Formula, Case, Method, Remark, Result
oxygen interstitial near the interface between monoclinic HfO2(001) and amorphous SiO2, "2.2 Å into the monoclinic HfO2 from interface 1, bonded to 2 Hf + 1 O at charge +2, bonded to 2 Hf + 1 Si at charge -2", HSE06 hybrid DFT, one site in one model; its depth differs with its charge; this method missed its lab check, "a_iso (17O, atom with the most spin, q = +2) -42.6 MHz"
Y_Hf near the a-HfO2/a-InGaZn4O7 interface, "a-HfO2 side, 0.7 Å from interface 1, site with 5 O nearest neighbors", HSE06 hybrid DFT, one site in one model; this method missed its lab check, "a_iso (17O, atom with the most spin, q = 0) -45.0 MHz"
Zn_Hf near the a-HfO2/a-InGa3Zn2O8 interface, "a-HfO2 side, 1.3 Å from interface 2, site with 6 O nearest neighbors", HSE06 hybrid DFT, one site in one model; a broken-symmetry spin state; this method missed its lab check, "a_iso (17O, atom with the most spin, q = +1) -74.2 MHz"
a Si vacancy with added H near the interface of amorphous SiO2 on amorphous InGaZnO4, 1.8 Å into the amorphous SiO2 from interface 1, HSE06 hybrid DFT, one site in one model; a broken-symmetry spin state; this method missed its lab check, "a_iso (17O, atom with the most spin, q = +2) -76.4 MHz"
In_Hf near the a-HfO2/a-In3GaZn2O8 interface, "a-HfO2 side, 1.2 Å from interface 1, site with 6 O nearest neighbors", HSE06 hybrid DFT, one site in one model; this method missed its lab check, "a_iso (17O, atom with the most spin, q = 0) -48.7 MHz"
interstitial O near the a-ZrO2/a-Al2O3 interface, "1.2 Å into the amorphous Al2O3 layer from interface #2, charge-0 geometry bonded to 1 Al + 1 O + 1 Zr, charge--2 geometry bonded to 2 Al + 1 Zr", HSE06 hybrid DFT, one site in one model; this method missed its lab check, "a_iso (17O, atom with the most spin, q = -1) -69.5 MHz"
Al_In near the a-Al2O3/a-In3GaZn2O8 interface, "a-Al2O3 side, 0.1 Å from interface 1, site with 5 O nearest neighbors", HSE06 hybrid DFT, one site in one model; this method missed its lab check, "a_iso (17O, atom with the most spin, q = +1) -46.8 MHz"
interstitial O near the interface of amorphous HfO2 on amorphous Al2O3, "1.8 Å into the amorphous HfO2 from interface 1, bonded to 2 Al + 1 O at charge +2, bonded to 4 Al at charge -2", HSE06 hybrid DFT, one site in one model; its depth differs with its charge; this method missed its lab check, "a_iso (17O, atom with the most spin, q = +1) -56.9 MHz"